Simulation summary

- monoclinic (P21/c) Hf0.75Zr0.25O2 with Al on 12.5% of the cation sites and compensating vacancies on 3.12% of the O sites, stress-free, one quasi-random Hf21Zr7Al4O62 cell: LDA (remark: not checked against measurements) average high-frequency dielectric constant ε∞ 4.80
- Zn-doped m-ZrO2 (P21/c), 6.25 cat% Zn, with 3.12% compensating O vacancies, fully relaxed, single Zr30Zn2O62 SQS: r²SCAN direction-averaged clamped-strain static permittivity 19.6, smallest eigenvalue of the static εr tensor at zero strain change 16.6, ε2^S (static, ε1^S ≤ ε2^S ≤ ε3^S, principal values) 20.5, highest principal component of the static clamped-strain permittivity 21.7
- a free-standing (001) film of 6 cation layers cut from anatase (I41/amd) TiO2, bare: PBEsol on r2SCAN+rVV10 geometries (remark: not checked against measurements) surface energy (mean of both faces) 1.1 J/m^2, absolute electrostatic potential energy difference between the vacuum regions on either side of the slab 0.00 eV
- gas-phase reaction Hf(N(CH3)2)3Cp → Hf(N(CH3)2)2Cp + N(CH3)2: a collision-limit estimate on r2SCAN-D4//PBE0-D3(BJ) with Lindemann falloff (remark: not checked against measurements) upper bound on the rate constant as log10(k/s⁻¹), 300 °C, 100 Pa N2 -11.6
- a-Al2O3 with an OH site density of 7.2 sites/nm², inhibitor layer of tris(dimethylamino)(methyl)silane (bound by SiMe(NMe2)3 + H* → SiC5H15N2* + C2H7N), 1.11 nm² supercell: rev-vdW-DF2//r2SCAN+rVV10 (remark: r2SCAN+rVV10 missed its lab check on layers' densities and losses; one patch of a glass that a learned potential made; the full layer is bonded otherwise than a lone molecule; the slab has a lower form) ΔE per molecule added, θ = 0.9 → 1.8 nm⁻² -1.23 eV, ΔE per molecule added, θ = 1.8 → 2.7 nm⁻² -0.05 eV
- orthorhombic disilicon dinitride oxide (Si2ON2) (Cmc21), Zn_{i} center: r2SCAN with HSE06 band edges (remark: a lower state may be missing; an unsure finite-size correction; the host's gap may be too narrow) (2+/+) double donor level above the valence band 2.98 eV, (2+/+) double donor level below the conduction band 3.63 eV
- gas-phase reaction IrCl2 → IrCl + Cl: ωB97M-V//PBE0-D3(BJ) (remark: not checked against measurements; spin-orbit coupling is treated only roughly) BDE at 298 K 392.9 kJ/mol, reaction free energy at 298 K and 1 bar 354 kJ/mol, reaction free energy at 500 K and 1 bar 326 kJ/mol, reaction free energy at 700 K and 1 bar 298 kJ/mol
- ferroelectric o-phase (Pca21) Hf0.5Zr0.5O2 (001) layer between two grounded W (110) contacts, 8 cation planes thick, ordered alloy, bcc W strained to fit the film, abrupt single-domain model, polarization counted from cubic fluorite, with W in place of all the outermost cations and 1 O added for each outermost cation at its top interface, polarized toward the top interface: RPBE on r2SCAN+rVV10 geometries (remark: not checked against measurements) out-of-plane internal field E_int in the film (positive if parallel to the polarization) -1.0 MV/cm
- amorphous In-Ga-O with In:Ga = 1:2, Ga atom (neighbours O at 1.82, 1.82 and 1.88 Å; nearest metal In at 3.01 Å; 1.71 Å from the defect) with the most spin in its sphere at an O vacancy (charge +1; the missing O was bonded to 2 In and 2 Ga; nearest metals Ga at 1.7 Å, In at 2.0 Å, In at 2.4 Å, Ga at 2.5 Å and Ga at 3.4 Å): LAK on r2SCAN geometries (remark: a learned potential made the glass; this form is never the stable one in HSE06) local s spin magnetization inside the PAW sphere 0.059 electrons, on-site p spin magnetisation within the PAW radius 0.094 electrons, local d spin magnetization in the PAW sphere 0.011 electrons
- a-InGaZnO (In:Ga:Zn = 1:4:1), Ga atom (bonded to 5 O; 3.97 Å from the defect) at an O vacancy holding one H (charge +1; as H on metal; the missing O was bonded to 1 In and 2 Ga; nearest metals Ga at 1.9 Å, In at 2.5 Å, Ga at 2.9 Å, Ga at 2.9 Å and Ga at 3.3 Å): r²SCAN (remark: such values missed their lab check; a learned potential made the glass) C_Q(⁷¹Ga) -10.6 MHz, η (EFG) 0.74
- one additional Ca atom in an H-free amorphous SiOC network with 9% C, EF halfway between the valence and conduction band edges: HSE06 on r2SCAN geometries (remark: not checked against measurements; the glass is a bond-switching model) equilibrium charge state 2 e
- lanthanum–aluminum co-doped tetragonal ZrO2 (P42/nmc), on 6.25% and 6.25% of cation sites respectively, with 3.12% of O sites vacant as compensation, fully relaxed, single Zr28La2Al2O62 SQS: LDA (remark: not checked against measurements; the tetragonal cell is distorted, and is tetragonal only on average) shortest lattice parameter of the pseudocubic cell 5.065 Å, length of the middle pseudocubic axis 5.070 Å, long-axis lattice parameter of the pseudocubic cell 5.115 Å